LaNi2Rh3 [P6/mmm] | r2SCAN | mass per unit volume: 9.78 g/cc | formation energy ΔEcp relative to the most competing phases: 6 meV/atom | cohesion energy: 5.29 eV atom⁻¹ | total density of states (TDOS) at EF: 0.94 per eV per atom
(301)-oriented TiMo2B2 surface [#127] | r2SCAN | work function: 4.2 eV
HfZr3O8 [P1] | DD-r2SCANH with spin-orbit coupling | calculated electronic band gap: 6.2 eV
Ag2InBS4 [#82] | the study of doping limits (r2SCAN, against HSE06's band edges) | n-type Fermi-level limit below EC: 0.84 eV | E_pin(p-type) − E_VBM: 0.07 eV
Sr3Al2O6 [P21] | r2SCAN+rVV10 | mass per unit volume: 3.68 g/cc | formation energy ΔEcp relative to the most competing phases: 93 meV/atom | cohesion energy: 5.93 eV atom⁻¹
Sr4Pd3Ge [#38] | r2SCAN | bulk modulus K: 39 GPa
L12 Pt3Cu [Pm-3m] | r2SCAN+rVV10 | mass per unit volume: 18.90 g/cc | formation energy ΔEcp relative to the most competing phases: -17 meV/atom | cohesion energy: 5.76 eV atom⁻¹ | total density of states (TDOS) at EF: 0.78 per eV per atom
(001)-oriented La5Te7 surface [#12] | RPBE (remark: on the first side of (001), O next to La, H to La and Te) | dissociative adsorption barrier of gas-phase H2O (RPBE): 0.23 eV | dissociation barrier of adsorbed H2O (RPBE): 0.94 eV | transition-state energy ETS for dissociative adsorption of H2O with the RPBE functional: 0.235 eV | final-state energy EFS for H2O dissociation (adjacent fragments, RPBE): -0.13 eV
ordered CdTe0.5S0.5 [#156] | r2SCAN+rVV10 | modulus of rigidity (G): 14 GPa | E: 38 GPa
CaPd5Ge2 [Immm], (103) surface | r2SCAN (remark: on (103), S next to Ca, H to Pd) | dissociation barrier of adsorbed H2S (r2SCAN): 0.15 eV
La5Pb3C [#193] | r2SCAN (remark: the magnetic order is undecided) | net spin moment: 0.1 μB per atom
ordered Mg0.2Hg0.4Cd0.4Te [#119], interstitial hydrogen | r2SCAN+rVV10 (remark: may include the filling of a band) | single-atom hydrogen binding energy in the host: -1.61 eV
Sc5Rh2Ga4 [Pbam], (170) surface | r2SCAN | surface energy γ: 1.6 J/m2
Sr3(BO3)As [P63/mmc] | r2SCAN for the defects, against the other code's G0W0 band edges | p-type pinning level above the G0W0 valence band edge: 0.58 eV
WCu3Si8P12 [#1] | r2SCAN | bulk modulus K: 103 GPa
tetragonal germanium disulphide [#122] | G₀W₀@r2SCAN | calculated Eg (G0W0): 4.09 eV; vs lab value: GeS2 (amorphous): optical gap 3.07 eV (298 K, Tauc gap)